{"compound": "SrAg2TeS", "space_group": "Cmcm", "method": "DFT (LDA)", "remark": "doubtful: it includes the strain energy of another functional's geometry", "mixing enthalpy with respect to I4/mmm SrAg2Te2 and I4/mmm SrAg2S2 [meV atom⁻¹]": 4.769}